First-principles data

[PBEsol] Mg₄Ag₃Ge [R3̄m, rhombohedral], neutral magnesium vacancy (V_Mg) (14-fold site), 32-atom cell: density of states N(E) averaged over approximately E_F ± 0.4 eV = 0.288 states/eV per atom
[r2SCAN+D3(BJ)] ScPd14Ag [P4/mmm], neutral O interstitial, 32-atom cell: density of states N(E) averaged over approximately E_F ± 0.4 eV = 1.056 states/eV per atom
[HSE12s] YSc₂AlC [P4/mmm, tetragonal], neutral yttrium antisite on the aluminum site (Y_Al), 30-atom cell: density of states N(E) averaged over approximately E_F ± 0.4 eV = 0.429 states/eV per atom
[GFN1-xTB (tight binding)] NbSe2 [P63/mmc], Br substituting for Se (site 2 of 2), 1 in 32 (remark: doubtful: it relaxed to a cell whose proportions differ from the given one's by over 8%): density of states N(E) averaged over approximately E_F ± 0.4 eV = 0.997 states/eV per atom
[TM] W₃Si₅C₈ [Pm, monoclinic] (remark: doubtful: the cell's symmetry or starting geometry may have kept it from a lower structure): density of states N(E) averaged over approximately E_F ± 0.4 eV = 0.362 states/eV per atom
[PBEsol] ScTiCu₄Al₂ [P4/mmm, tetragonal], neutral copper antisite on the aluminum site (Cu_Al) (8-fold site), 32-atom cell: density of states N(E) averaged over approximately E_F ± 0.4 eV = 0.373 states/eV per atom
[r2SCAN] Ge₅Si₂C [Pm, monoclinic], neutral interstitial fluorine (Fᵢ), 32-atom cell: density of states N(E) averaged over approximately E_F ± 0.4 eV = 0.126 states/eV per atom
[optB88-vdW] LaPd₆Bi [P4/mmm, tetragonal], neutral lanthanum vacancy (V_La), 32-atom cell: density of states N(E) averaged over approximately E_F ± 0.4 eV = 0.468 states/eV per atom
[HSE06] Ca₃Au₈Sn₃ [P1̄, triclinic]: density of states N(E) averaged over approximately E_F ± 0.4 eV = 0.328 states/eV per atom
[HISS] LaCoNi [P6̄m2, hexagonal] (remark: doubtful: the average over energy may be far from the value at the Fermi level itself, and can even change the other way): density of states N(E) averaged over approximately E_F ± 0.4 eV = 0.432 states/eV per atom
[HISS] V₅Se₂S₂ [C2/m, monoclinic], neutral vanadium antisite on the selenium site, 27-atom cell: density of states N(E) averaged over approximately E_F ± 0.4 eV = 0.396 states/eV per atom
[PBEsol] La2NiS [Cmcm], neutral S interstitial, 32-atom cell (remark: doubtful: it relaxed to a cell whose proportions differ from the given one's by over 8%): density of states N(E) averaged over approximately E_F ± 0.4 eV = 0.719 states/eV per atom